First-principles data

Zn₈S₃Se₃Te₂ (space group P3m1, trigonal) by Stillinger-Weber (force field) -> elastic constant C44 29.20 GPa
Hg₄SSeTe₂ (space group P3m1, trigonal) by Stillinger-Weber (force field) -> elastic constant C44 15.25 GPa, VRH Poisson's ratio 0.350, longitudinal sound velocity v_l (polycrystalline) 2.946 km/s, isotropic aggregate V_S 1.416 km/s, elastic-constant Debye temperature T_D 152.7 K